NaAg₄F₅ (space group R3̄m) | r2SCAN meta-GGA | magnetic moment per atom: 0.00 μ_B/atom